Simulation summary

| Formula | Symmetry | Theory | Cell volume per atom [A^3/atom] |
|---|---|---|---|
| CdSnO2 | No. 129 | rev-vdW-DF2 | 16 |